DFT results

We ran r2SCAN+SOC on the In(Hg) defect in tetragonal K2HgSiTe4 (I-42m) (substitution level 1/4) and found that its substitution energy is -0.07 eV.

We ran GGA-PBEsol on Nb substituting for W in a sheet of Ag2WSe4 (1 in 4) (remark: doubtful) and found that its net spin moment of the cell is 0.500 μB and its largest spin moment on one atom is 0.049 μB.

When the Os(Fe) defect (site 3 of 5) in triclinic Fe10O11 (P-1) (substitution level 1/20) is calculated with SOGGA11 (remark: not the ground state; doubtful: it includes the strain energy of another functional's geometry), the substitution energy is 2.53 eV.

We ran r²SCAN on the (110) surface of tetragonal GeP (I4mm) (7.5 Å film) and found that its work function is 4.68 eV.

When the neutral Va(Te) defect (next to 1 Ga and 5 In) in tetragonal In5Ga3Te8 (I4/mmm) (supercell size: 32 atoms) is calculated with revTPSS, the density of states within about 0.4 eV of the Fermi level is 0.415 states/eV per atom.

When the monoclinic CuIn2Sb2(001) surface (P21/c) (5.6 Å thick film) is calculated with GGA-PBEsol, the surface energy is 0.44 J/m².

When the (110) surface of Fe2Ir5Ni2 (C2/m) (10.6 Å film) is calculated with OFR2 (remark: not the ground state), the work function is 4.91 eV.

When the monoclinic Ti2Cr2C3(110) surface (C2/m) (11.3 Å thick film) is calculated with r²SCAN (remark: doubtful: it includes the strain energy of another functional's geometry), the surface energy is 3.03 J/m².

When the neutral La(Au) defect in orthorhombic SrLaAuSTe2 (Cmcm) (supercell size: 36 atoms) is calculated with r²SCAN (remark: doubtful: the moment doesn't fit the electron count, so bands are partly filled on this k-mesh), the net spin moment of the cell is 1.556 μB and the largest spin moment on one atom is 0.305 μB.

We ran rev-vdW-DF2 on monoclinic ZrSnSe3Te (Cc) and found that its volume is 28.3 Å³ per atom.

When the tetragonal Ta8W(100) surface (I4/mmm) (9.8 Å thick film) is calculated with GGA-PBEsol, the work function is 3.90 eV.

We ran r2SCAN+SOC on the (110) surface of YPtPdIn (F-43m) (7.1 Å film) and found that its work function is 3.75 eV.

We ran r2SCAN+D3(BJ) on a sheet of hexagonal TiS2 (P63mc) (layer number N = 1) and found that its electron affinity is 5.77 eV.

We ran GGA-PBEsol on tetragonal Cs2CaI4 (I4/mmm) (remark: without LO-TO splitting) and found that its top optical phonon is 194 cm⁻¹.

We ran PBEsol+DMFT on a (010) film of HfCo6Zn5 (about 12 Å thick ({110} on the underlying cubic axes), with Li for the outermost Zn) and found that its largest lasting moment of a d shell in the paramagnet is 0.753 μB, its largest instantaneous moment of a d shell is 1.517 μB and its mass enhancement of the quasiparticles is 2.058.

When tetragonal Pb3Sn2S3Se2 (I4mm) is calculated with HSE, the energy of formation is -0.49 eV per atom.

When orthorhombic Ni2AgSn (Ama2) is calculated with GGA-PBEsol, the density of states within about 0.2 eV of the Fermi level is 0.647 states/eV per atom, the shear modulus (Hill average) is 42.30 GPa, the Young's modulus (Hill average) is 116.2 GPa, the Poisson's ratio (Hill average) is 0.374, the longitudinal speed of sound in a polycrystal is 4.579 km/s and the transverse speed of sound in a polycrystal is 2.056 km/s.

When trigonal VPt3S8 (P-3m1) is calculated with r2SCAN+rVV10, the lattice constant a is 3.504 Å and the lattice constant c is 20.96 Å.

When the Ag(W) defect (5-fold site) in triclinic La2W2O9 (P-1) (substitution level 1/4) is calculated with HSE, the lattice constant a is 7.108 Å, the lattice constant b is 7.370 Å, the lattice constant c is 7.430 Å and the change in volume per atom is 1.802 %.

When the Sr(Ca) defect in cubic CaMgAl4 (F-43m) (substitution level 1/8) is calculated with r²SCAN, the lattice constant a is 7.836 Å, the mean distance from the doped site to its 16 nearest neighbours is 3.342 Å and the change in volume per atom is 0.832 %.

We ran r2SCAN-L on tetragonal Co2WSi2 (I4/mmm) (remark: doubtful: it includes the strain energy of another functional's geometry) and found that its energy of formation is -0.06 eV per atom.

We ran TM on the Cl(Se) defect in tetragonal K2Sc2Bi2Se (I4/mmm) (substitution level 1/5) and found that its density of states within about 0.4 eV of the Fermi level is 0.300 states/eV per atom.

When the neutral Va(Mo) defect in a sheet of WMoS4 (24-atom supercell, referenced to the pure elements) is calculated with rSCAN (remark: doubtful: it includes the strain energy of another functional's geometry), the defect formation energy is 7.41 eV.

We ran BEEF-vdW on Au2Cu3InSn6 (Cm) and found that its density of states within about 0.4 eV of the Fermi level is 0.362 states/eV per atom.

We ran MACE-MPA-0 (machine-learned potential) on Zr substituting for Sc in Sc2RuBi (P4/mmm) (1 in 16) and found that its substitution energy is 0.27 eV.

When a neutral Al-on-Sb antisite in Al6As5Sb (Pmm2) (72-atom cell) is calculated with TM (remark: doubtful: the moment doesn't fit the electron count, so bands are partly filled on this k-mesh), the theoretical gap between filled and empty levels is 0.000 eV.

When the tetragonal La3Zn2Al(110) surface (P4/mmm) (10.4 Å thick film) is calculated with HSE, the theoretical band gap is 0.00 eV.

When the orthorhombic Cs2Ni3S4(110) surface (Fmmm) (10.1 Å thick film) is calculated with r2SCAN+rVV10 (remark: doubtful: it includes the strain energy of another functional's geometry), the surface energy is 0.89 J/m².

We ran r²SCAN on monoclinic Ga2V2O7 (C2/m) and found that its shortest distance between two atoms is 1.718 Å.

We ran r2SCAN+SOC on the (100) surface of TiPtSi2 (Pmn21) (10.0 Å film) and found that its work function is 4.37 eV.

We ran PET-OMat-S (machine-learned potential) on the cubic Pd2AuZn(110) surface (Fm-3m) (6.6 Å thick film) and found that its surface energy is 1.05 J/m².

We ran HSE on MoAl3Cu2 (Imm2) (remark: doubtful: the cell and its end members may not have kept one structure) and found that its energy of mixing from MoAl5 and MoCu5 in the R32 structure is -198.1 meV/atom.